Simulation summary

Formula, Theory, Remark, Result
"B_Co in CoSi2(110) (Co/Si-terminated, site depth 3.8 Å)", BEEF-vdW on rescaled rev-vdW-DF2 geometries, the same calculation in rev-vdW-DF2 missed its lab check on pure metals, "substitution energy ΔE_sub (B source: BH3 gas minus 3/2 H2, Co sink: bulk ferromagnetic Co) 0.70 eV"
Co substituting for one Ir atom in the first layer of the Ir(100) surface, BEEF-vdW on rescaled rev-vdW-DF2 geometries, "the same calculation in rev-vdW-DF2 missed its lab check on pure metals; the real surface reconstructs, unlike this one", "substitutional defect formation energy E_f (μ_Co from ferromagnetic bulk Co, μ_Ir from bulk Ir) 0.05 eV; E_seg (vs. equivalent site 3.8 Å deep, negative when this site is preferred) -0.14 eV"